Computed values

Task: estimate the SevenNet-l3i5 (machine-learned potential) result for Pb2AlTaO6 (P4/mmm).
Answer: elastic modulus C44 96.18 GPa, ν_VRH 0.265, longitudinal wave velocity of the polycrystalline aggregate 5.607 km s⁻¹, shear sound speed (polycrystalline) 3.168 km s⁻¹ and θ_D from the mean sound velocity 451.0 K

Q: What does DFT-r2SCAN give for Pt3Pd2In (Fddd) (at p = 10 GPa)?
A: The a-axis lattice constant is 5.599 Å, the lattice parameter b is 7.791 Å, the c-axis length is 16.66 Å, the theoretical density is 16.68 g/cm³, the average nearest-neighbor distance is 2.742 Å and the shortest In–neighbor distance in the first coordination shell is 2.755 Å.

Q: What does AM05 give for KSrAs (P4/nmm) (lattice parameters set to KSrSb values)?
A: The harmonic mean of the directional hole effective masses is 1.131 m_0.

Q: What does DFT (LDA) give for TiMoCN (P4/mmm)?
A: The density of electronic states g(E) within roughly 0.2 eV on either side of the Fermi level is 0.493 states/eV per atom and the avg. Fermi velocity v_F is 6.276 10⁵ m/s.

Q: What does DFT-HSE06 give for LuTaSe4 (P2/c) (at p = 0.5 GPa)?
A: The longest Ta–neighbour distance in the first coordination sphere is 2.652 Å and the volumetric change is -0.714 %.

Q: What does WC give for HfPd2In (P4/mmm) (+1.6% biaxial strain in the (001) plane, other dimensions held)?
A: The calculated bandgap is 0.0 eV.
In the lab, unstrained HfPd2In (Heusler, Fm-3m) shows a band gap of 0 eV (a metal, no gap).

Q: What does DFT-HSE06 give for Sr2AlNbO6 (P4/mmm) (P4/mmm ordering, 67% unlike pairs)?
A: The calculated bandgap is 3.8 eV.

Task: estimate the rev-vdW-DF2 result for W2MoS4Se2 (P-6m2).
Answer: V/N 19 Å³/atom

Q: What does DFT-r2SCAN give for Al4ZrTi2O12 (R-3) (uniaxial [11-20] strain of +3%, laterally clamped)?
A: The strain energy E_s is 10.46 meV/atom and the uniaxial stress (tension positive) is 11.63 GPa.

Q: What does DFT-r2SCAN give for Pb2Hg6Se4Te3S (Fmm2)?
A: The V/N is 34 Å³/atom.

Task: estimate the DFT-r2SCAN result for Zr5NbC5 (C2/m) (+0.75% uniaxial strain along [001]).
Answer: density of electronic states g(E) within roughly 0.4 eV on either side of the Fermi level 0.314 states/eV per atom, strain energy E_s 0.843 meV/atom and uniaxial stress (tension positive) 2.630 GPa

Q: What does DFT-r2SCAN give for ScInAl2N4 (P4/mmm)?
A: The theoretical density is 5.373 g/cm³, the average nearest-neighbor distance is 2.178 Å, the a-axis lattice constant is 4.375 Å, the c-axis length is 4.356 Å and the mean bond length between the Al site and its 6 nearest neighbours is 2.184 Å.

Q: What does DFT-r2SCAN give for Sc5Ag4Tl (P4/mmm)?
A: The bulk modulus K is 85 GPa.

Task: estimate the WC result for SrCu2GeS4 (P3221).
Answer: calculated min. direct gap 1.112 eV

Q: What does DFT-r2SCAN give for Rb3ClBr2 (P-3m1)?
A: The harmonic mean of the directional hole effective masses is 1.985 m_0, the G_H is 7.45 GPa, the Young's modulus (Voigt–Reuss–Hill average) is 19.14 GPa, the elastic modulus C11 is 24.35 GPa and the elastic modulus C12 is 8.16 GPa.

Task: estimate the RPA@PBEsol result for TiTaMoIr (F-43m) (remark: doubtful: it includes the strain energy of another functional's geometry).
Answer: formation energy per atom -0.6 eV atom⁻¹